| Crystal | Space group | Case | Functional | Remark | Electron affinity [eV] | measured |
|---|---|---|---|---|---|---|
| In₄Ga₂TeSe₅ | Cm | two-dimensional structure, 1 monolayer | PBE+D3(BJ) | - | 4.35 | - |
| Bi₂Se₂Te | - | two-dimensional structure | GGA-PBEsol | - | 4.98 | - |
| stishovite (silica) | P4₂/mnm | (001)-oriented surface, slab thickness = 5.4 Å | HSE06@PBE | - | 3.07 | SiO2 (phase not stated): electron affinity 0.9 eV |
| Na₂ThF₆(10-10) surface | P-62m | slab thickness = 10.4 Å | HSE | - | 0.88 | - |
| ordered CdSe₀.₅Te₀.₅(11-20) surface | R3m | slab thickness = 8.9 Å | GGA-PBE | - | 4.04 | - |
| ordered In₀.₆Al₀.₄As₀.₄Sb₀.₆(100) surface | Imm2 | slab thickness = 6.7 Å | r²SCAN | - | 4.63 | - |
| cesium strontium bromide(100) surface | Pnma | slab thickness = 8.4 Å | GGA-PBEsol | - | 2.34 | - |
| 3R-MoSe2 | R3m | sheet, 3 layers | PBE+D3(BJ) | doubtful | 4.09 | - |
| RbAuS(100) surface | Cmcm | slab thickness = 6.6 Å | GGA-PBEsol | - | 2.44 | - |
| ordered Cd₀.₂₅Zn₀.₇₅S | - | (11-20) thin film, thickness t ≈ 8 Å (ordered-cell indices), O substitution at the outermost S sites | PBE+D3 | - | 4.03 | - |
| SnSi₅(11-20) surface | P3m1 | 8.0 Å layer with hydrogen surface passivation | LDA | - | 3.63 | - |
| SnSi₃CGe₃(010) surface | Cm | slab thickness = 3.8 Å | GGA-PBEsol | - | 4.25 | - |
| ZnSnAsP(010) surface | Cc | slab thickness = 8.1 Å | LDA | - | 4.67 | - |
| BaSe2 | C2/c | (010) surface, 12.0 Å film | r²SCAN | - | 3.21 | - |
| AlBN₂ | - | (11-20) thin film, approximately 7 Å thick, with P on the outermost N sites | PBE+D3(BJ) | - | 3.61 | - |
| Li₂CrO₃(010) surface | Cc | slab thickness = 4.2 Å | LDA | - | 3.29 | - |
| Ga₂AlP₃(100) surface | Imm2 | slab thickness = 5.8 Å | SCAN | - | 5.11 | - |
| Si2CGe | R3m | (11-20) surface, 3.5 Å film | GGA-PBEsol | - | 4.19 | - |
| 1T-hafnium disulfide | P-3m1 | two-dimensional structure, 4 layers thick | optB88-vdW | - | 5.44 | - |
| SrAl₂Si₂ | - | (11-20) thin film, thickness t ≈ 8 Å (ordered-cell indices), Ca substitution at the outermost Sr sites | GGA-PBE | - | 3.56 | - |
| BiSbSe₂Te | - | two-dimensional structure | GGA-PBEsol | - | 4.80 | - |
| ordered AlP₀.₈As₀.₂(100) surface | Imm2 | slab thickness = 7.8 Å | SCAN | - | 4.22 | - |
| rutile TiO2 | P42/mnm | (100) surface, 13.9 Å film | r²SCAN | - | 5.40 | TiO2 (rutile, P42/mnm): electron affinity 4 eV (single crystal, derived from Au barrier height, assuming effective mass 9 m0, Au Schottky barrier) |
| SbGaSe₂Te | - | two-dimensional structure | GGA-PBEsol | doubtful | 4.38 | - |